INT2 structure on the aqueous-phase pathway for Al–N scission of AlF2(H2O)-NHAl(OH)2(H2O) (a molecular model of AlN) by the HF2⁻ anion, 3 further explicit waters, etchant at 1 mol/L, a path on which the metal first binds the new group; at this point: with the bond whole and a new group other than water on the metal by B3LYP-D4/C-PCM => Al(central)–N(leaving) bond length 2.043 Å
gas-phase silylation reaction Al(N(CH3)2)3 + Si2H6 → Al(N(CH3)2)2(SiH3) + SiH3N(CH3)2 by ωB97X-D3(BJ) => r(Al–N) of the reacting bond in the first reactant 1.78 Å, Al-N Mayer BO (reacting bond, reactant 1) 1.11, Al Hirshfeld charge (first reactant) 0.58 e, Si–Si distance of the second reactant's reacting bond 2.33 Å, Mayer bond order of the reactive silicon–silicon bond in reactant 2 0.95, Hirshfeld charge of the reacting Si atom in the second reactant 0.2 e
protolysis reaction Al(CH3)2Cl(g) + (CH3)3CNH2(g) → Al((CH3)3CNH)(CH3)Cl(g) + CH4(g) by ωB97X-D3(BJ) => Al-N distance (new bond, first product) 1.76 Å, Mayer bond order of the new Al-N bond in the first product 1.25, partial atomic charge (Hirshfeld) on Al in product 1 0.55 e, r(H–C) for the bond formed in the second product 1.10 Å, MBO of the newly formed H–C bond in product 2 1.00